{"compound": "Ta2Co", "space_group": "I4/mcm", "system": "Pb substituting for Co, 1 in 8", "method": "DFT (LDA)", "DOS within ~0.4 eV of E_F [states/eV per atom]": 0.966}
{"compound": "Ba4GeP", "space_group": "Fddd", "system": "neutral vacant germanium site, supercell size: 24 atoms", "method": "DFT-r2SCAN", "DOS within ~0.4 eV of E_F [states/eV per atom]": 0.672}
{"compound": "La4YCu5(110)", "space_group": "P4/mmm", "system": "t_film = 10.0 Å", "method": "DFT-HSE06", "remark": "doubtful: it includes the strain energy of another functional's geometry", "surface energy per unit area [J m-2]": 0.83}
{"compound": "Ni2SnAs", "space_group": "Pmmn", "system": "cadmium dopant on a tin site, 1 out of 8", "method": "DFT-PBEsol", "ΔE_sub [eV]": 0.59}
{"compound": "Ta3Nb5", "space_group": "P4/mmm", "method": "DFT-HSE06", "DOS within ~0.2 eV of E_F [states/eV per atom]": 1.218}
{"compound": "TaCo2Ni(100)", "space_group": "I-4m2", "system": "t_film = 9.0 Å", "method": "DFT-PBEsol", "work function Φ [eV]": 4.54}
{"compound": "Ca3V2O8", "space_group": "C2/m", "method": "DFT-r2SCAN", "average volume per atom [Å³ per atom]": 13.0}
{"compound": "Hf2Si", "space_group": "I4/mcm", "system": "palladium dopant on a silicon site, x_Pd = 12.5%", "method": "DFT-PBEsol", "DOS within ~0.4 eV of E_F [states/eV per atom]": 0.645}